We ran transition-state theory with Eckart tunneling on r2SCAN-D4//ωB97X-D3(BJ) on the gas-phase reaction Si(OCH3)3(CH2CH2CH3) + Si(OH)(CH3)(OSiH3)2 → Si(CH3)(OSiH3)2(OSi(OCH3)2(CH2CH2CH3)) + CH3OH (second reactant: a molecular model of a silanol beside a methyl; surface modeled: a low-k organosilicate) (remark: not checked against measurements) and found that its log₁₀ of the second-order rate constant (cm³ molecule⁻¹ s⁻¹) in the infinite-pressure limit at 100 °C is -25.9, its log₁₀ of the second-order rate constant (cm³ molecule⁻¹ s⁻¹) in the infinite-pressure limit at 200 °C is -24.4, its log₁₀ of the second-order rate constant (cm³ molecule⁻¹ s⁻¹) in the infinite-pressure limit at 300 °C is -23.3 and its log₁₀ of the second-order rate constant (cm³ molecule⁻¹ s⁻¹) in the infinite-pressure limit at 400 °C is -22.5.
We ran transition-state theory with Eckart tunneling on r2SCAN-D4//ωB97X-D3(BJ) on SiH$_{2}$I$_{2}$ + HCl → SiHClI$_{2}$ + H$_{2}$ (gas-phase protonolysis) (remark: the same calculation in ωB97M-V missed its lab check on rates) and found that its log₁₀ of the second-order rate constant (cm³ molecule⁻¹ s⁻¹) in the infinite-pressure limit at 100 °C is -31.9, its log₁₀ of the second-order rate constant (cm³ molecule⁻¹ s⁻¹) in the infinite-pressure limit at 200 °C is -27.8, its log₁₀ of the second-order rate constant (cm³ molecule⁻¹ s⁻¹) in the infinite-pressure limit at 300 °C is -25.2 and its log₁₀ of the second-order rate constant (cm³ molecule⁻¹ s⁻¹) in the infinite-pressure limit at 400 °C is -23.2.
We ran transition-state theory with Eckart tunneling on r2SCAN-D4//ωB97X-D3(BJ) on the gas-phase ligand exchange Cu(acac)2 + SiH3N(CH3)2 → Cu(N(CH3)2)(acac) + SiH3OC(CH3)(CHC(CH3)(O)) (acac: acetylacetonate) (remark: not checked against measurements) and found that its log₁₀ of the second-order rate constant (cm³ molecule⁻¹ s⁻¹) in the infinite-pressure limit at 100 °C is -25.0, its log₁₀ of the second-order rate constant (cm³ molecule⁻¹ s⁻¹) in the infinite-pressure limit at 200 °C is -23.1, its log₁₀ of the second-order rate constant (cm³ molecule⁻¹ s⁻¹) in the infinite-pressure limit at 300 °C is -21.8 and its log₁₀ of the second-order rate constant (cm³ molecule⁻¹ s⁻¹) in the infinite-pressure limit at 400 °C is -20.9.
When the gas-phase ligand exchange MoH2Cp2 + Zn(C2H5)2 → MoH(C2H5)Cp2 + ZnH(C2H5) is calculated with transition-state theory with Eckart tunneling on ωB97M-V//ωB97X-D3(BJ) (remark: not checked against measurements; part of the path wasn't followed, so the barrier may be higher), the log₁₀ of the second-order rate constant (cm³ molecule⁻¹ s⁻¹) in the infinite-pressure limit at 100 °C is -38.5, the log₁₀ of the second-order rate constant (cm³ molecule⁻¹ s⁻¹) in the infinite-pressure limit at 200 °C is -33.8, the log₁₀ of the second-order rate constant (cm³ molecule⁻¹ s⁻¹) in the infinite-pressure limit at 300 °C is -30.7 and the log₁₀ of the second-order rate constant (cm³ molecule⁻¹ s⁻¹) in the infinite-pressure limit at 400 °C is -28.5.
We ran transition-state theory with Eckart tunneling on ωB97M-V//ωB97X-D3(BJ) on the addition reaction MoO$_{2}$I$_{2}$ + Si$_{2}$H$_{6}$ → MoO(SiH$_{3}$O)(SiH$_{3}$)I$_{2}$ in the gas phase (remark: not checked against measurements; may be far slower at low pressure) and found that its log₁₀ of the second-order rate constant (cm³ molecule⁻¹ s⁻¹) in the infinite-pressure limit at 100 °C is -32.9, its log₁₀ of the second-order rate constant (cm³ molecule⁻¹ s⁻¹) in the infinite-pressure limit at 200 °C is -29.1, its log₁₀ of the second-order rate constant (cm³ molecule⁻¹ s⁻¹) in the infinite-pressure limit at 300 °C is -26.6 and its log₁₀ of the second-order rate constant (cm³ molecule⁻¹ s⁻¹) in the infinite-pressure limit at 400 °C is -24.8.
When Zn(CH$_{3}$)$_{2}$ + HCOOH → Zn(HCOO)(CH$_{3}$) + CH$_{4}$ (gas-phase protonolysis) is calculated with transition-state theory with Eckart tunneling on r2SCAN-D4//ωB97X-D3(BJ) (remark: the same calculation in ωB97M-V missed its lab check on rates), the log₁₀ of the second-order rate constant (cm³ molecule⁻¹ s⁻¹) in the infinite-pressure limit at 100 °C is -12.7, the log₁₀ of the second-order rate constant (cm³ molecule⁻¹ s⁻¹) in the infinite-pressure limit at 200 °C is -12.9, the log₁₀ of the second-order rate constant (cm³ molecule⁻¹ s⁻¹) in the infinite-pressure limit at 300 °C is -13.1 and the log₁₀ of the second-order rate constant (cm³ molecule⁻¹ s⁻¹) in the infinite-pressure limit at 400 °C is -13.2.
We ran transition-state theory with Eckart tunneling on ωB97M-V//ωB97X-D3(BJ) on the gas-phase oxidative addition Mo(CO)5 + HI → MoHI(CO)5 (remark: this method missed its lab check on rates; in ωB97M-V at 300 °C it's limited by collisions, so only an upper bound; part of the path wasn't followed, so the barrier may be higher; one step's saddle wasn't found in DFT; overstated, as the saddle lies below the reactants; may be far slower at low pressure) and found that its log₁₀ of the second-order rate constant (cm³ molecule⁻¹ s⁻¹) in the infinite-pressure limit at 100 °C is -9.6, its log₁₀ of the second-order rate constant (cm³ molecule⁻¹ s⁻¹) in the infinite-pressure limit at 200 °C is -9.6, its log₁₀ of the second-order rate constant (cm³ molecule⁻¹ s⁻¹) in the infinite-pressure limit at 300 °C is -9.5 and its log₁₀ of the second-order rate constant (cm³ molecule⁻¹ s⁻¹) in the infinite-pressure limit at 400 °C is -9.5.
When the gas-phase protolysis Rh(C2H4)2Cp + HCOOH → Rh(C2H4)2(HCOO) + CpH is calculated with transition-state theory with Eckart tunneling on PBE0-D3(BJ)//ωB97X-D3(BJ) (remark: the same calculation in ωB97M-V missed its lab check on rates; part of the path wasn't followed, so the barrier may be higher), the log₁₀ of the second-order rate constant (cm³ molecule⁻¹ s⁻¹) in the infinite-pressure limit at 100 °C is -29.4, the log₁₀ of the second-order rate constant (cm³ molecule⁻¹ s⁻¹) in the infinite-pressure limit at 200 °C is -26.5, the log₁₀ of the second-order rate constant (cm³ molecule⁻¹ s⁻¹) in the infinite-pressure limit at 300 °C is -24.5 and the log₁₀ of the second-order rate constant (cm³ molecule⁻¹ s⁻¹) in the infinite-pressure limit at 400 °C is -23.1.
When the gas-phase addition Nb((CH3)3CN)(N(CH3)2)3 + HCl → Nb((CH3)3CNH)(N(CH3)2)3Cl is calculated with transition-state theory with Eckart tunneling on PW6B95-D3(BJ)//ωB97X-D3(BJ) (remark: not checked against measurements; overstated, as the saddle lies below the reactants; may be far slower at low pressure), the log₁₀ of the second-order rate constant (cm³ molecule⁻¹ s⁻¹) in the infinite-pressure limit at 100 °C is -9.5, the log₁₀ of the second-order rate constant (cm³ molecule⁻¹ s⁻¹) in the infinite-pressure limit at 200 °C is -10.0, the log₁₀ of the second-order rate constant (cm³ molecule⁻¹ s⁻¹) in the infinite-pressure limit at 300 °C is -10.5 and the log₁₀ of the second-order rate constant (cm³ molecule⁻¹ s⁻¹) in the infinite-pressure limit at 400 °C is -10.9.
When the gas-phase insertion SiH2Cl2 + SiH2 → SiH2ClSiH2Cl is calculated with transition-state theory with Eckart tunneling on r2SCAN-D4//ωB97X-D3(BJ) (remark: the same calculation in ωB97M-V missed its lab check on rates; overstated, as the saddle lies below the reactants; may be far slower at low pressure), the log₁₀ of the second-order rate constant (cm³ molecule⁻¹ s⁻¹) in the infinite-pressure limit at 100 °C is -9.3, the log₁₀ of the second-order rate constant (cm³ molecule⁻¹ s⁻¹) in the infinite-pressure limit at 200 °C is -9.3, the log₁₀ of the second-order rate constant (cm³ molecule⁻¹ s⁻¹) in the infinite-pressure limit at 300 °C is -9.4 and the log₁₀ of the second-order rate constant (cm³ molecule⁻¹ s⁻¹) in the infinite-pressure limit at 400 °C is -9.7.
We ran transition-state theory with Eckart tunneling on PW6B95-D3(BJ)//ωB97X-D3(BJ) on the gas-phase reaction Hf(CH3O)(MeCp)2(CH3) + B(OH)(OSiH3)2 → Hf(OB(OSiH3)2)(MeCp)2(CH3) + CH3OH (second reactant: a molecular model of boron's hydroxyl; surface modeled: silica) (remark: not checked against measurements; overstated, as the saddle lies below the reactants) and found that its log₁₀ of the second-order rate constant (cm³ molecule⁻¹ s⁻¹) in the infinite-pressure limit at 100 °C is -16.9, its log₁₀ of the second-order rate constant (cm³ molecule⁻¹ s⁻¹) in the infinite-pressure limit at 200 °C is -17.1, its log₁₀ of the second-order rate constant (cm³ molecule⁻¹ s⁻¹) in the infinite-pressure limit at 300 °C is -17.1 and its log₁₀ of the second-order rate constant (cm³ molecule⁻¹ s⁻¹) in the infinite-pressure limit at 400 °C is -17.2.
When the gas-phase reaction CH3CH2SH + Si(OCH3)(OSiH3)3 → Si(OH)(OSiH3)3 + CH3CH2SCH3 (second reactant: a molecular model of a methoxy group; surface modeled: silica) is calculated with transition-state theory with Eckart tunneling on r2SCAN-D4//ωB97X-D3(BJ) (remark: not checked against measurements), the log₁₀ of the second-order rate constant (cm³ molecule⁻¹ s⁻¹) in the infinite-pressure limit at 100 °C is -50.7, the log₁₀ of the second-order rate constant (cm³ molecule⁻¹ s⁻¹) in the infinite-pressure limit at 200 °C is -43.4, the log₁₀ of the second-order rate constant (cm³ molecule⁻¹ s⁻¹) in the infinite-pressure limit at 300 °C is -38.6 and the log₁₀ of the second-order rate constant (cm³ molecule⁻¹ s⁻¹) in the infinite-pressure limit at 400 °C is -35.2.
We ran transition-state theory with Eckart tunneling on PBE0-D3(BJ)//ωB97X-D3(BJ) on the gas-phase ligand-exchange reaction TiBr$_{4}$ + Si$_{2}$H$_{6}$ → TiHBr$_{3}$ + SiH$_{3}$SiH$_{2}$Br (remark: not checked against measurements) and found that its log₁₀ of the second-order rate constant (cm³ molecule⁻¹ s⁻¹) in the infinite-pressure limit at 100 °C is -28.1, its log₁₀ of the second-order rate constant (cm³ molecule⁻¹ s⁻¹) in the infinite-pressure limit at 200 °C is -25.0, its log₁₀ of the second-order rate constant (cm³ molecule⁻¹ s⁻¹) in the infinite-pressure limit at 300 °C is -23.0 and its log₁₀ of the second-order rate constant (cm³ molecule⁻¹ s⁻¹) in the infinite-pressure limit at 400 °C is -21.6.
We ran transition-state theory with Eckart tunneling on ωB97M-V//ωB97X-D3(BJ) on gas-phase H$_{2}$ activation by Rh(acac) leading to the oxidative addition product RhH$_{2}$(acac) (acac: acetylacetonate) (remark: this method missed its lab check on rates; in ωB97M-V at 300 °C it's limited by collisions, so only an upper bound; a ground state's spin is unsure; a lower saddle may exist; needs a change of spin, so may be far slower; overstated, as the saddle lies below the reactants; may be far slower at low pressure) and found that its log₁₀ k$_{∞}$ at 100 °C (singlet PES, k$_{∞}$ in cm³ molec⁻¹ s⁻¹) is -8.8, its log₁₀ k$_{∞}$ at 200 °C (singlet PES, k$_{∞}$ in cm³ molec⁻¹ s⁻¹) is -8.8, its log₁₀ k$_{∞}$ at 300 °C (singlet PES, k$_{∞}$ in cm³ molec⁻¹ s⁻¹) is -8.8 and its log₁₀ k$_{∞}$ at 400 °C (singlet PES, k$_{∞}$ in cm³ molec⁻¹ s⁻¹) is -8.9.
We ran transition-state theory with Eckart tunneling on PW6B95-D3(BJ)//ωB97X-D3(BJ) on the gas-phase abstraction Pt(MeCp)(CH3)3 + CH3 → Pt(MeCp)(CH2)(CH3)2 + CH4 (remark: not checked against measurements) and found that its log₁₀ of the second-order rate constant (cm³ molecule⁻¹ s⁻¹) in the infinite-pressure limit at 100 °C is -18.0, its log₁₀ of the second-order rate constant (cm³ molecule⁻¹ s⁻¹) in the infinite-pressure limit at 200 °C is -17.2, its log₁₀ of the second-order rate constant (cm³ molecule⁻¹ s⁻¹) in the infinite-pressure limit at 300 °C is -16.6 and its log₁₀ of the second-order rate constant (cm³ molecule⁻¹ s⁻¹) in the infinite-pressure limit at 400 °C is -16.2.
We ran transition-state theory with Eckart tunneling on ωB97M-V//ωB97X-D3(BJ) on the gas-phase reaction SiCl(CH3)3 + Si(OCH3)(OSiH3)3 → Si(CH3)3(OSi(OSiH3)3) + CH3Cl (second reactant: a molecular model of a methoxy group; surface modeled: silica) (remark: not checked against measurements; one step's saddle wasn't found in DFT) and found that its log₁₀ of the second-order rate constant (cm³ molecule⁻¹ s⁻¹) in the infinite-pressure limit at 100 °C is -48.9, its log₁₀ of the second-order rate constant (cm³ molecule⁻¹ s⁻¹) in the infinite-pressure limit at 200 °C is -42.0, its log₁₀ of the second-order rate constant (cm³ molecule⁻¹ s⁻¹) in the infinite-pressure limit at 300 °C is -37.5 and its log₁₀ of the second-order rate constant (cm³ molecule⁻¹ s⁻¹) in the infinite-pressure limit at 400 °C is -34.2.